DFT results

At the r2SCAN+rVV10 with HSE06 band edges level, a Ta₅B₆(111)/SrCuAs(101̄0) Schottky contact (remark: this method failed a lab check: a barrier's change between two metals on one substrate) shows an electron Schottky barrier of 0.599 eV and a hole Schottky barrier of -0.0745 eV. At the r2SCAN+rVV10 with HSE06 band edges level, a tantalum(110)/calcium tungstate (001) Schottky contact, fit 2 (remark: this method failed a lab check: a barrier's change between two metals on one substrate) shows an electron Schottky barrier of 0.925 eV and a hole Schottky barrier of 4.66 eV. At the r2SCAN+rVV10 with HSE06 band edges level, a niobium monoboride (111)/indium arsenide (110) Schottky contact, fit 2 (remark: this method failed a lab check: a barrier's change between two metals on one substrate) shows an electron Schottky barrier of -0.321 eV and a hole Schottky barrier of 0.611 eV. According to r2SCAN+rVV10 with HSE06 band edges, a copper(100)/boron subphosphide (101̄1) Schottky contact, fit 2 (remark: this method failed a lab check: a barrier's change between two metals on one substrate) has an electron Schottky barrier of 1.57 eV and a hole Schottky barrier of 1.63 eV. At the r2SCAN+rVV10 with HSE06 band edges level, a hexagonal carbon(0001)/MgPdF₆(0001) Schottky contact (remark: this method failed a lab check: a barrier's change between two metals on one substrate) shows an electron Schottky barrier of 0.530 eV and a hole Schottky barrier of 3.71 eV. According to r2SCAN with hybrid band edges, the 4H-SiC–amorphous Y₀.₇P₀.₃O₁.₈ interface (remark: a learned potential made the glass; this method failed a lab check: barrier for electrons) has a CBO (insulator relative to the semiconductor) of 1.64 eV. At the r2SCAN+rVV10 with HSE06 band edges level, a vanadium monoboride (001)/tetragonal zirconia(100) Schottky contact, fit 2 (remark: this method failed a lab check: a barrier's change between two metals on one substrate) shows an electron Schottky barrier of 1.37 eV and a hole Schottky barrier of 4.32 eV. According to r2SCAN+rVV10 with HSE06 band edges, a tantalum hemicarbide (101̄0)/copper indium oxide (011̄2) Schottky contact (remark: this method failed a lab check: a barrier's change between two metals on one substrate) has an electron Schottky barrier of 0.616 eV and a hole Schottky barrier of 1.07 eV. At the r2SCAN+rVV10 with HSE06 band edges level, Pm-3m YPd3(110) on Pnma LaLuO3(100) (remark: this method failed a lab check: a barrier's change between two metals on one substrate) shows an electron Schottky barrier of 3.19 eV and a hole Schottky barrier of 3.37 eV. According to r2SCAN+rVV10 with HSE06 band edges, a titanium diselenide (0001)/tin monosulfide (100) Schottky contact (remark: this method failed a lab check: a barrier's change between two metals on one substrate) has an electron Schottky barrier of 1.16 eV and a hole Schottky barrier of 0.0654 eV. According to r2SCAN+rVV10 with HSE06 band edges, a niobium diselenide (0001)/indium monoselenide (0001) (P6₃/mmc) Schottky contact (remark: this method failed a lab check: a barrier's change between two metals on one substrate) has an electron Schottky barrier of 0.998 eV and a hole Schottky barrier of 0.123 eV. At the r2SCAN+rVV10 with HSE06 band edges level, monolayer MoTe2 on NiSi2(110) (remark: this method failed a lab check: a barrier's change between two contacts, against spectra) shows an electron Schottky barrier of 0.797 eV and a hole Schottky barrier of 0.578 eV. According to r2SCAN+rVV10 with HSE06 band edges, a 1T'-MoTe₂(001)/Cu₂MgSiSe₄(110) Schottky contact (remark: this method failed a lab check: a barrier's change between two metals on one substrate) has an electron Schottky barrier of 1.56 eV and a hole Schottky barrier of 0.555 eV. According to r2SCAN with HSE06 band edges, aluminum on InAlP₂(001) (remark: this method failed a lab check: a barrier's change between two contacts on one III–V crystal; this method failed a lab check: a barrier's change between two nitrides or other such compounds on Si or Ge) has an electron Schottky barrier of 1.09 eV and a hole Schottky barrier of 1.14 eV. At the r2SCAN+rVV10 with HSE06 band edges level, a TaNi₂(110)/InSbS₃(001) Schottky contact (remark: this method failed a lab check: a barrier's change between two metals on one substrate) shows an electron Schottky barrier of 0.249 eV and a hole Schottky barrier of 1.90 eV. According to r2SCAN with HSE06 band edges, ZrB2 on AlGaSb2(001) (remark: this method failed a lab check: a barrier's change between two contacts on one III–V crystal; this method failed a lab check: a barrier's change between two nitrides or other such compounds on Si or Ge) has an electron Schottky barrier of 0.573 eV and a hole Schottky barrier of 0.275 eV. According to r2SCAN with hybrid band edges, the 4H-SiC–amorphous La₀.₈B₀.₂O₁.₅ interface (remark: a learned potential made the glass; this method failed a lab check: barrier for electrons) has a CBO (insulator relative to the semiconductor) of 0.566 eV. At the r2SCAN+rVV10 with HSE06 band edges level, a titanium silicon carbide (0001)/lanthanum tantalate (001) Schottky contact (remark: this method failed a lab check: a barrier's change between two metals on one substrate) shows an electron Schottky barrier of 1.09 eV and a hole Schottky barrier of 3.91 eV. At the r2SCAN+rVV10 with HSE06 band edges level, P63/m Nb3Te4(10-10) on F-43m InSb(110) (remark: this method failed a lab check: a barrier's change between two metals on one substrate) shows an electron Schottky barrier of -0.0999 eV and a hole Schottky barrier of 0.189 eV. At the r2SCAN+rVV10 with HSE06 band edges level, a PtCoO₂(112̄0)/magnesium antimonate (100) Schottky contact (remark: this method failed a lab check: a barrier's change between two metals on one substrate) shows an electron Schottky barrier of 0.819 eV and a hole Schottky barrier of 2.45 eV. According to r2SCAN+rVV10 with HSE06 band edges, 1L-InSe on a zirconium silicon selenide electrode (remark: this method failed a lab check: a barrier's change between two contacts, against spectra) has an electron Schottky barrier of 0.812 eV and a hole Schottky barrier of 1.60 eV. According to r2SCAN+rVV10 with HSE06 band edges, gold(001) on tungsten trioxide (1̄01) has an electron Schottky barrier of 0.101 eV. According to r2SCAN+rVV10 with HSE06 band edges, a silver(111)/strontium metatantalate (100) Schottky contact (remark: this method failed a lab check: a barrier's change between two metals on one substrate) has an electron Schottky barrier of 0.474 eV and a hole Schottky barrier of 4.33 eV. According to r2SCAN with HSE06 band edges, titanium monosilicide on zinc sulfide (001) (remark: this method failed a lab check: a barrier's change between two contacts on one III–V crystal; this method failed a lab check: a barrier's change between two nitrides or other such compounds on Si or Ge) has an electron Schottky barrier of 1.09 eV and a hole Schottky barrier of 2.27 eV.